DFT results

Crystal, Symmetry, Method, E_form [eV/atom]
HfTi2Si3, Cmmm, PET-OMat-S (machine-learned potential), -0.48